Simulation summary

DFT (r2SCAN) run on Sn₆Mn₆Ho (space group No. 191) finished: atomic volume = 19 Å^3/atom
r2SCAN, harmonic run on PtNi₇Ge₈ (space group No. 2) finished: maximum phonon frequency (r2SCAN) = 281 cm-1, lowest r2SCAN vibrational frequency among modes that double the unit cell (negative for an imaginary mode) = 51 cm-1, first phonon bandgap edge ratio f_upper/f_lower from r2SCAN (1 when no gap exists) = 1.00
a photodiode's simulation (drift-diffusion, with HSE06's gap and AMSET on r2SCAN's bands) run on InBa₂SbO₆ (space group No. 225) finished: photodiode f_3dB = 6.29 GHz, bandwidth-efficiency product (BEP) = 6.29 GHz, photocurrent density at saturation = 556.3 A/cm², quantum efficiency η at λ = 248 nm = 100 %
DFT (r2SCAN) run on Zr₂PbO₂ (space group No. 139), (103) slab finished: γ_surf = 0.9 J m-2
DFT (r2SCAN) run on K2W2O7 (space group P21/c) finished: formation energy = -2.4 eV atom⁻¹
DFT (r2SCAN) run on CaBiTaO5 (space group P21/c), (10-1) surface finished: γ_surf = 0.8 J m-2
r2SCAN, with independent particles run on Fe₃W₃C (space group No. 227) finished: k (film, λ = 193 nm) = 2.31, film refractive index at 193 nm = 1.77, thickness for OD 3 at 193 nm = 46 nm
Boltzmann equation in the hybrid HSE06 run on BiO2 (space group C2/c) finished: relative coherence contribution to the lattice thermal conductivity at 300 K (BTE, HSE06) = 7.02 %, ratio of maximum to minimum directional lattice thermal conductivity at 300 K from the Boltzmann transport equation with HSE06 = 1.53, lattice thermal conductivity along the least conductive direction at 300 K (BTE, HSE06) = 3.53 W/mK, average phonon linewidth-to-frequency ratio at 300 K from the Boltzmann transport equation with HSE06 = 2.49 %, direction-averaged lattice thermal conductivity κ_lat at 300 K from the HSE06 phonon BTE = 4.19 W/mK, directionally averaged HSE06 κL at 300 K with 20 nm grains = 2.2 W/mK
Boltzmann equation in r2SCAN run on chalcopyrite ZnGeP₂ finished: off-diagonal fraction κOD/κL at 300 K (BTE, r2SCAN) = 0.50 %, ratio of maximum to minimum directional lattice thermal conductivity at 300 K from the Boltzmann transport equation with the r2SCAN functional = 1.00, lattice thermal conductivity along the least conductive direction at 300 K (BTE, r2SCAN) = 41.52 W/mK, r2SCAN BTE mode-averaged phonon linewidth normalized by frequency at 300 K = 0.71 %, orientationally averaged κ_lat at 300 K from r2SCAN = 41.6 W/mK; vs expt.: thermal conductivity 0.35 W/(cm K) (chalcopyrite, single crystal)
DFT (r2SCAN) run on ScSbSe₃ (space group No. 160) finished: high-frequency dielectric constant ε∞ (r2SCAN) = 12.13
DFT (r2SCAN) run on Zr6CN5 (space group C2/m) finished: formation energy = -1.8 eV atom⁻¹
DFT (r2SCAN) run on Pt₇Mg (space group No. 225) finished: compression modulus = 242 GPa
r2SCAN+U run on TaVO4 (space group I41md) finished: thermal-conductivity-weighted median phonon mean free path Λ50 at 300 K (Boltzmann transport, r2SCAN with Hubbard U) = 57.0 nm, relative weight of four-phonon processes in the scattering of heat-conducting phonons at 300 K (r2SCAN+U Boltzmann transport) = 5.8 %
Boltzmann equation in r2SCAN run on BeCu₂SiTe₄ (space group No. 121) finished: off-diagonal fraction κOD/κL at 300 K (BTE, r2SCAN) = 0.63 %, ratio of maximum to minimum directional lattice thermal conductivity at 300 K from the Boltzmann transport equation with the r2SCAN functional = 1.29, lattice thermal conductivity along the least conductive direction at 300 K (BTE, r2SCAN) = 11.19 W/mK, r2SCAN BTE mode-averaged phonon linewidth normalized by frequency at 300 K = 0.90 %, orientationally averaged κ_lat at 300 K from r2SCAN = 13.3 W/mK
hybrid DFT (HSE06) run on CrNa₆F₁₂ (space group No. 2) finished: calculated band gap Eg = 0.9 eV
DFT (r2SCAN) run on PbNi2InO6 (space group R3) finished: mass per unit volume = 8.02 g/cm3, energy relative to competing phases = 44 meV per atom, cohesive energy (E_coh) = 4.39 eV atom⁻¹, Fermi-level density of states = 0.17 per eV per atom